Computed values

Mo(NO) on the (321) surface of molybdenum by rev-vdW-DF2 (remark: this method missed its lab check; a ligand is bound by another atom than usual; some starts fell apart, so it may be short-lived) → formation energy referenced to solid Mo and gas-phase NH3, H2O and H2 0.88 eV
Ru(cyclo[C(CHCH3)CHCHCHCHCH]) adsorbed on Ru(10-11) by rev-vdW-DF2 (remark: this method missed its lab check) → formation energy relative to Ru(s), CH4(g) and H2(g) 5.76 eV
single N-for-O substitution in a low-density model of amorphous InGaZnO4 at 5.53 g/cm³, at an O site originally bonded to Ga at 1.83 Å, Zn at 1.98 Å, In at 2.16 Å, Zn at 2.49 Å, Fermi level at the conduction band minimum, against ½N2 and ½O2 by r²SCAN (remark: a learned potential made the glass; not checked against measurements, and a related check on crystals missed; one site in one model) → E_form, charge state +1 5.84 eV, E_form, charge state -1 3.99 eV